Li2CoO3 (C2/m, #12); r2SCANh; V/N 7.8 A^3/atom
Ta11ReGe24 (C222, #21); r2SCAN; density 11.36 g/cm³; decomposition energy ΔEd (compound minus competing phases) 60 meV atom⁻¹; crystal binding energy relative to isolated atoms 5.38 eV per atom; DOS at EF 0.31 per eV per atom
SrB4O7 (P21212); r2SCAN; bulk modulus B0 160 GPa
MoTe2O7 (Pmn21, #31); DD-r2SCANH with spin-orbit coupling; computed electronic band gap 4.56 eV
Cs2NaGaAs2 (Ibam, #72), (010) facet; band alignment in G0W0 (on r2SCAN's bands); IP (G0W0) 2.37 eV; G0W0 electron affinity 0.21 eV
Cu2GeTeSe2 (Cc, #9), (110) facet; r2SCAN+rVV10; surface energy per unit area 0.54 J/m^2
Fe2Cr3O12 (P-1, #2); r2SCAN+U+rVV10; formation energy -1.58 eV per atom
ReRu2Ir (Cmcm, #63), (110) facet; r2SCAN; surface energy per unit area 3.16 J/m^2
CsWS3 (C2/m, #12), (31-1) facet; r2SCAN+rVV10; surface energy per unit area 0.21 J/m^2
Y12Co35AuB24 (Cmmm); r2SCAN (remark: the magnetic order is undecided); magnetic moment per atom 0.02 Bohr magnetons per atom
BaLuHO2 (P3221); r2SCAN+U, at the ground state's structure; estimated EC − E_5d(Ce³⁺) 0.85 eV
CaPm30PtN30 (R-3, #148); r2SCAN; density 7.96 g/cm³; decomposition energy ΔEd (compound minus competing phases) 45 meV atom⁻¹